DFT results

When a surface Cu atom (bonded to 9 Cu, and to C of the adsorbate; 0.1 Å above the adsorbate-free surface's top heavy atom; one of 3 alike) beside the adsorbed product of the step Mo(CO)6 → Mo(CO)5* + CO* on Cu(111) (clean surface) (adsorbate coverage of 1.14 per nm²) is calculated with r2SCAN+rVV10 (remark: the product may have lower forms), the shortest bond length Cu-Cu is 2.50 Å, the longest bond length Cu-Cu is 2.56 Å and the bond length Cu-C (to the adsorbate) is 2.02 Å.